DFT results

According to DD-PBE0 on r²SCAN geometries, an extra Mg atom in amorphous SiOₓ with x = 1.75 (charge +1, Fermi level at mid-gap, mean over cells' lowest sites) (remark: not checked against measurements; the glass is a bond-switching model) has a solution energy relative to a free Mg atom of -0.15 eV.
According to RPBE on rescaled r²SCAN geometries, N trapped at a vacancy of Hf in hexagonal hafnium diboride (space group P6/mmm, hexagonal) (nitrogen absorbed from gaseous N2 at a site bordered by 2 B, counting the cost of creating the vacancy by moving one Hf to its elemental phase) (remark: not checked against measurements) has an E_sol (no ZPE) of 7.26 eV and a heat of solution with the ZPE correction calculated in r2SCAN of 7.28 eV.
According to r²SCAN, an interstitial Be atom in hexagonal molybdenum monocarbide (space group P-6m2, hexagonal) (remark: not checked against measurements) has a solution energy of Be relative to bulk Be of 0.40 eV.
At the HSE06 on r²SCAN geometries level, one Tl atom dissolved in the fluorosilicate dielectric (SiOF) with 7% F (charge q = +3, E_F − E_VBM = E_g/2, mean of the per-cell minimum-energy sites) (remark: not checked against measurements; the glass is a bond-switching model) shows a solution energy relative to a free Tl atom of 7.33 eV.
According to RPBE on rescaled r²SCAN geometries, O trapped at a vacancy of Si in ZrSi2 (space group Cmcm) (the lowest of the inequivalent Si sites, O next to 1 Si and 2 Zr, including the vacancy's formation, O taken from H2O with release of H2, removed Si referred to the pure element) (remark: not checked against measurements) has an E_sol (no ZPE) of 1.26 eV and a heat of solution with the ZPE correction calculated in r2SCAN of 1.04 eV.
At the r²SCAN+rVV10 level, one Kr atom in non-crystalline MgSiO3 (deepest energy well in a single cell, centered 2.23 Å from the closest atom of the undisturbed matrix, with a closest contact of 2.92 Å between Kr and O) (remark: not checked against measurements; a learned potential made the glass; bonds of the glass change) shows a binding energy of the dissolved species in the host (free gas as zero, negative if bound) of 0.34 eV and a zero-point vibrational energy (ZPVE) correction to the solution energy of 0.02 eV.
According to RPBE on r²SCAN geometries, an Y-for-Ta substitution in trigonal tantalum hemicarbide (space group P-3m1, trigonal) (remark: not checked against measurements) has a heat of solution of yttrium (references: bulk Y and bulk Ta) of 2.02 eV.
At the RPBE on r²SCAN geometries level, a Zn-for-Hf substitution in cubic hafnium monocarbide (space group Fm-3m, cubic) (remark: not checked against measurements) shows a heat of solution of zinc (references: bulk Zn and bulk Hf) of 6.28 eV.
According to r²SCAN, interstitial Ru in amorphous MgAl2O4 (charge q = -1, E_F − E_VBM = E_g/2, mean of the per-cell minimum-energy sites) (remark: not checked against measurements; a learned potential made the glass) has a solution energy relative to bulk Ru of 5.85 eV and a solution energy relative to a free Ru atom of -0.42 eV.
According to RPBE on r²SCAN geometries, a Sc-for-Al substitution in cubic Os-Al compound OsAl (space group Pm-3m, cubic) (rich limits from the elemental reference phases or the onset of spontaneous vacancy formation, neglecting secondary compound phases) (remark: not checked against measurements) has a solution energy of Sc under Os-rich conditions, relative to bulk Sc of -0.51 eV and a solution energy of Sc under Al-rich conditions, relative to bulk Sc of 0.22 eV.
At the HSE06 on r²SCAN geometries level, an extra Ge atom in amorphous Ta2O5 (charge +1, Fermi level at mid-gap, mean over cells' lowest sites) (remark: not checked against measurements; a learned potential made the glass; charge or spin leaves the guest in some cells) shows a solution energy relative to a free Ge atom of -2.98 eV.
According to RPBE on r²SCAN geometries, an extra Zr atom in amorphous Hf41Si11N48 (relaxed from the largest voids, mean over sites) (remark: not checked against measurements; a learned potential made the glass) has a solution energy relative to bulk Zr of 0.16 eV.